O4 Sn1 W1 (110) surface (space group I41md, no. 109), 9.5 Å film
functional: optB86b-vdW
remark: doubtful: it includes the strain energy of another functional's geometry
surface energy per unit area: 0.01 J m-2

Ge2 Mn1 Ni2 (space group Cmcm, no. 63)
functional: DFT-PBE
cell parameter a: 4.098 Å
lattice parameter b: 6.975 Å
c lattice constant: 9.925 Å
density: 7.436 g/cc
⟨dNN⟩: 2.398 Å
shortest interatomic distance: 2.335 Å